First-principles data

We ran DFT-r2SCAN on an O atom (neighbours Ga at 1.79 Å (which has 3 O), Zn at 1.97 Å (5 O), Zn at 2.00 Å (5 O); 2.6 Å from the defect) at an O vacancy (charge +1; the missing O was bonded to 1 In, 1 Ga and 2 Zn; nearest metals Ga at 1.9 Å, Zn at 2.0 Å, In at 2.5 Å, Zn at 2.6 Å and Zn at 3.3 Å) in InGaZnO4 in the amorphous phase (remark: a learned potential made the glass; it may ionize in a larger cell; this form is never the stable one in HSE06) and found that its integrated s spin density within the atom's PAW sphere is 0.006 electrons and its p-projected spin density integrated over the atomic PAW sphere is 0.054 electrons.